DFT results

## ordered AuBr0.5I0.5 [P-421m], uniaxial strain ε = -1% along [110]
HSE06+D3(BJ) results
calculated energy gap: 2.63 eV

## Sr2Zn3HgAl4 [Amm2]
SCAN results
calculated energy gap: 0.00 eV

## L12 TiPt3
r2SCAN results
ρ_calc: 17.44 g/cm3
mean nearest-neighbour distance: 2.772 angstrom
a: 3.921 angstrom
mean distance d_avg of the 12 nearest atoms from the Pt site: 2.772 angstrom
experiment: a = 3.898 Å (L1_2, 298 K)

## Sr5CaAg4Zn2 [C2/m], at 4 GPa
SevenNet-0 (machine-learned potential) results
lowest q = 0 optical phonon frequency ν_opt (minus sign if imaginary): 28.55 cm-1

## Cd2HgZnS4 [R3m], +3% strain along the [1-100] axis, no transverse cell relaxation
HSE06 results
mean nearest-neighbour distance: 2.492 angstrom
distance from cadmium to the closest atom in its first coordination shell: 2.549 angstrom
distance from Cd to its farthest first-shell neighbor: 2.565 angstrom

## ordered W0.5Mo0.5 [Cmme]
HSE06 results
N(E) within ~0.2 eV of EF: 0.342 states/eV per atom
average vF: 9.747 10⁵ m/s

## Na2AuCoO4 [Cm], +1.5% (100) biaxial strain, out-of-plane dimension fixed
r2SCAN+rVV10 results
magnetic moment per atom: 0.00 μ_B/atom

## TiNi5P [P4/mmm]
HSE06 results
lowest q = 0 optical phonon frequency ν_opt (minus sign if imaginary): 153.8 cm-1